Calculated properties

P2Se13Sn12Sr3 (P1) (distant pair) was studied in PET-OMat-S (machine-learned potential) (remark: doubtful: the cells may differ in a second way, such as a distortion that only some of them made, so their differences needn't come from the stated change), where its interaction energy of the pair (negative for attraction) equals 0.035 eV.